Calculated properties

BeGa$_{2}$O$_{4}$ (Pnma, no. 62) was studied in HSEsol, where its net spin moment equals 0.00 μB per atom. Within r2SCAN+rVV10, In$_{2}$C$_{3}$Te$_{3}$ (P$\bar{3}$m1, no. 164) is found to have a net spin moment of 0.00 μB per atom. MgCd3Ge2Te3Se3 (R3m) was studied in r2SCAN+rVV10, where its net spin moment equals 0.00 μB per atom. ordered ScSe$_{0.75}$S$_{0.25}$ (Pm$\bar{3}$m, no. 221) was studied in r2SCAN+rVV10, where its net spin moment equals 0.00 μB per atom. Within r²SCAN, TiMoRuTe (P4/nmm, no. 129) is found to have a net spin moment of 0.00 μB per atom. Within r2SCAN+rVV10, ZnAlNOF6 (Imma) is found to have a net spin moment of 0.00 μB per atom. KCu$_{2}$ScB$_{2}$S$_{6}$ (P6$_{3}$/m, no. 176) was studied in HSE06, where its net spin moment equals 0.00 μB per atom. CdIn (P4/mmm) was studied in r2SCAN+rVV10, where its net spin moment equals 0.00 μB per atom. Within r2SCAN+rVV10, alpha-krypton difluoride is found to have a net spin moment of 0.00 μB per atom. ScZrFe$_{4}$ (F$\bar{4}$3m, no. 216) was studied in r²SCAN, where its net spin moment equals 1.16 μB per atom. Dy3ScAlS7 (P63) was studied in r2SCAN+rVV10 (remark: 4f moments left out), where its net spin moment equals 0.00 μB per atom. Within r2SCAN+U, CrRu(BO$_{3}$)$_{2}$ (R$\bar{3}$, no. 148) is found to have a net spin moment of 0.20 μB per atom.